Simulation summary

r2SCAN run on Co3 Nd1 Si2 (P6/mmm) finished: V/N = 13.9 Å³/atom
r2SCAN+rVV10, against HSE06's band edges run on HgBeTe2 (I-42d), interstitial H finished: defect formation energy of interstitial hydrogen in the +1 charge state for E_F at the top of the valence band = 1.12 eV